Calculated properties

compound	functional	remark	Hf–S bond length to the nearest neighbor (q = 0) [angstrom]	Hf Bader charge, charge state 0 [e]	H–S bond length to the nearest neighbor (q = 0) [angstrom]	elevation of the hydrogen atom above the sheet's outer plane of atoms with charge 0 [angstrom]	H Bader charge, charge state 0 [e]	total spin magnetization for charge state -1 [μ_B]
Hf_Mo–H_ad complex in free-standing monolayer 2H-MoS2	HSE06	the same atoms are lower as another defect; such sites, shapes and spins missed their lab check	2.48	1.98	1.35	1.27	0.08	0.0